| formula | symmetry | system | method | result |
|---|---|---|---|---|
| SrFeGa4 | Pmma | Ge substituting for Ga (4-fold site), 1 in 16 | DFT (r2SCAN) | lattice parameter a 7.744 Å; unit-cell parameter b 3.985 Å; cell length c 7.427 Å; relative change in volume per atom 0.246 % |
| boron monoselenide | - | neutral B-on-Se antisite (B_Se) in a sheet, boron-rich, 36 atoms/cell | DFT (PBEsol) | ΔEf 2.51 eV |